Calculated properties

At the HSE06 level, B2 O6 Rb1 Ta1 (space group Pmn21, #31) shows a theoretical least direct gap of 5.46 eV and a theoretical band gap with spin-orbit coupling of 5.12 eV.